At the DFT-HSE06 level, O6 Sn1 V2 [P$\bar{3}$1m] shows a calculated band gap E$_{g}$ of 1.9 eV. According to DFT-r2SCAN, Ag3 Br8 Ru1 [C222] has an asymptotic Curie temperature of 19 K.